Copper replacing iron (Cu_Fe) in monoclinic Fe4Ir3Ni (#12) (sublattice concentration 1/16) was studied in DFT-PBEsol (remark: not the ground state), where its lattice constant a equals 5.207 Å, its lattice constant b equals 5.206 Å, its lattice constant c equals 7.618 Å, its mean distance from the doped site to its 12 nearest neighbours equals 2.600 Å and its change in volume per atom equals 0.113 %.

Within DFT-r2SCAN, tetragonal Ba4SbTe2Cl (#139) (remark: doubtful) is found to have an electron effective mass of 0.39 electron masses.

cubic Co15PdMn8Ga8 (#216) was studied in DFT-PBEsol (remark: doubtful), where its density of states within about 0.4 eV of the Fermi level equals 0.642 states/eV per atom.

Neutral antisite zinc on the calcium sublattice (Zn_Ca) (12-fold site) in tetragonal Ca2Ag5Zn2 (#123) (36-atom supercell) was studied in DFT-HSE06, where its density of states within about 0.4 eV of the Fermi level equals 0.317 states/eV per atom.

A (0001)-oriented surface of hexagonal IrZn2Ge (#194) (film 16.4 angstroms in thickness) was studied in DFT-HSE06 (remark: doubtful: it includes the strain energy of another functional's geometry), where its surface energy equals 1.14 J/m².

A (110)-oriented surface of orthorhombic Pd3CuZn (#63) (film 7.9 angstroms in thickness) was studied in r2SCAN+SOC (remark: doubtful), where its density of states within about 0.2 eV of the Fermi level equals 0.402 states/eV per atom.

trigonal Cs2PbF6 (#164) was studied in PET-MAD-S 1.6+D3(BJ) (machine-learned potential), where its formation energy equals -2.71 eV per atom.

Within HISS, the (110) surface of Ta5Mn4Fe (P4/mmm) (6.4 Å film) is found to have a largest spin moment on one atom of 3.569 μB.

Within DFT-r2SCAN, the neutral palladium self-interstitial (Pd_i) in monoclinic PdAu2Sn2 (#15) (30-atom supercell, referenced to the pure elements) is found to have a formation energy of 0.14 eV.

A (110)-oriented surface of orthorhombic AgCu9 (#47) (film 4.2 angstroms in thickness) was studied in DFT-PBEsol, where its density of states within about 0.2 eV of the Fermi level equals 0.330 states/eV per atom.

Neutral antisite selenium on the platinum sublattice (Se_Pt) (site 3 of 3) in monoclinic SnPt3Se8 (#10) (24-atom supercell) was studied in HSE06+D3(BJ), where its calculated widest gap near the Fermi level equals 0.399 eV and its calculated gap between filled and empty levels equals 0.399 eV.

Nickel replacing silicon (Ni_Si) in trigonal Ti3FeAl3Si2 (#157) (sublattice concentration 1/6) was studied in LAK, where its density of states within about 0.4 eV of the Fermi level equals 0.553 states/eV per atom.

Within DFT-PBEsol, a (11-20)-oriented surface of trigonal Ta2V2CN3 (#156) (film 6.2 angstroms in thickness) is found to have a surface energy of 1.56 J/m².

A neutral bismuth vacancy (V_Bi) (site 2 of 2) in monoclinic Bi3AsSe2 (#15) (36-atom supercell) was studied in optB86b-vdW (remark: doubtful: the cells may differ in a second way, such as a distortion that only some of them made, so their differences needn't come from the stated change), where its density of states within about 0.4 eV of the Fermi level equals 0.382 states/eV per atom.

Within EAM (force field), a (10-10)-oriented surface of hexagonal Au5Cu (#189) (film 8.5 angstroms in thickness) is found to have a surface energy of 1.24 J/m².

Within optB88-vdW, a (10-10)-oriented surface of trigonal PtAgBi2 (#164) (film 11.5 angstroms in thickness) (remark: doubtful: it includes the strain energy of another functional's geometry) is found to have a surface energy of 0.69 J/m².